Calculated properties

When CoPSe (P21/c) is calculated with PBEsol, the lowest optical phonon at the zone centre (negative if imaginary) is 130.2 cm⁻¹.
When Cu2GeTe3 (Cc) is calculated with MGGAC, the density of states within about 0.4 eV of the Fermi level is 0.116 states/eV per atom.
We ran r²SCAN on orthorhombic Al5 Mo1 Ru6 (Immm, orthorhombic) and found that its volume is 13.5 Å³/atom.
We ran PBEsol on cubic Al1 Au4 Ga3 Zr4 (P-43m, cubic) and found that its shear modulus (Hill average) is 53.81 GPa, its Young's modulus (Hill average) is 141.8 GPa, its elastic constant C11 is 183.0 GPa, its elastic constant C12 is 103.3 GPa, its elastic constant C44 is 65.80 GPa and its Poisson's ratio (Hill average) is 0.318.
When a (110)-oriented surface of orthorhombic Al1 As1 Ga1 Sb1 (Pmc21, orthorhombic) (14.4-Å-thick slab) is calculated with BEEF-vdW (remark: doubtful: it includes the strain energy of another functional's geometry), the surface energy is 0.49 J/m2.
When tetragonal Al3 Co1 Ni1 Rh1 (P4mm, tetragonal) is calculated with BEEF-vdW, the magnetic moment is 0.09 μB/atom.
We ran HSE06 on the (010) surface of Nb2Ni2GeSi (Pmc21) (21.3 Å film) (remark: doubtful: it includes the strain energy of another functional's geometry) and found that its surface energy is 2.61 J/m2.
When a (110)-oriented surface of cubic Mg2Ge (6.7-Å-thick slab) is calculated with PBEsol, the work function is 4.12 eV.
We ran DSH on a neutral S-on-Te antisite (site 1 of 2) in trigonal S5 Se1 Te2 Zn8 (P3m1, trigonal) (64-site supercell) and found that its theoretical widest gap near the Fermi level is 1.498 eV and its theoretical gap between filled and empty levels is 1.498 eV.
When orthorhombic Ni2 Pt4 Ta1 V1 (C222, orthorhombic) is calculated with N12, the magnetic moment is 0.05 μB/atom.
We ran PET-OMAD-S (machine-learned potential) on orthorhombic Sc2 Se1 Si1 (Cmcm, orthorhombic) and found that its volume is 18.5 Å³/atom.
When InGa3Al3Sb7 (Imm2) is calculated with M06-2X, the theoretical widest gap near the Fermi level is 3.229 eV and the theoretical gap between filled and empty levels is 3.229 eV.
When a (110)-oriented surface of tetragonal Au1 Zr1 (P4/mmm, tetragonal) (10.7-Å-thick slab) is calculated with rSCAN (remark: doubtful: it includes the strain energy of another functional's geometry), the surface energy is 1.45 J/m2.
We ran PBEsol on hexagonal Au2 Cu1 Sn3 (P6322, hexagonal) and found that its volume is 21.2 Å³/atom.
When tetragonal Se2 Si1 (I-42d, tetragonal) is calculated with r²SCAN, the shear modulus (Hill average) is 17.37 GPa, the Young's modulus (Hill average) is 42.23 GPa, the Poisson's ratio (Hill average) is 0.215, the longitudinal speed of sound in a polycrystal is 3.507 km/s, the transverse speed of sound in a polycrystal is 2.112 km/s and the elastic Debye temperature is 233.4 K.
When a neutral Sr vacancy in Sr3Ga3Ge2TaO14 (P321) (46-atom cell) is calculated with WC, the net spin moment of the cell is 2 μB and the largest spin moment on one atom is 0.402 μB.
When a Ga-on-Cd substitution in tetragonal Cd1 K1 Na1 S4 Sn1 (I-4, tetragonal) (1-in-4 replacement) is calculated with r²SCAN, the substitution energy is 1.30 eV.
We ran PBEsol on a Zn-on-Ga substitution (6-fold site) in a sheet of Ga2 S3 (1-in-16 replacement) (remark: doubtful) and found that its net spin moment of the cell is 0.141 μB and its largest spin moment on one atom is 0.017 μB.
We ran r²SCAN on a (100) thin film of Pd8 Sb1 Te2 (ca. 7 Å thick, in the ordered crystal's own setting) and found that its work function is 4.56 eV.
When an atomically thin sheet of rhombohedral Cl1 Er1 H1 (R-3m, rhombohedral) (1-layer) is calculated with r2SCAN+D3(BJ), the magnetic moment is 0.95 μB/atom.
We ran HSE06 on a (001)-oriented surface of cubic Nb1 Si1 (P213, cubic) (10.0-Å-thick slab) (remark: doubtful: it includes the strain energy of another functional's geometry) and found that its surface energy is 2.13 J/m2.
When orthorhombic Ag1 Cr4 Se4 Te4 Zn1 (Imm2, orthorhombic) is calculated with PET-OMat-S (machine-learned potential), the formation energy is -0.37 eV/atom.
We ran HISS+SOC on a (110)-oriented surface of orthorhombic Cd1 Mg1 S2 (Pmc21, orthorhombic) (14.1-Å-thick slab) (remark: doubtful: it includes the strain energy of another functional's geometry) and found that its surface energy is 0.51 J/m2.
We ran mTASK on the (100) surface of Na2MgSnSe4 (I-4) (13.8 Å film) and found that its ionization potential is 6.15 eV.